{"formula": "adsorbed CO2 on Ru(0001)", "xc": "rev-vdW-DF2", "nearest-neighbour O_ads–Ru_surf distance [angstrom]": 2.12, "nearest-neighbour C_ads–Ru_surf distance [angstrom]": 2.09, "O–C bond length in the adsorbate [angstrom]": 1.30}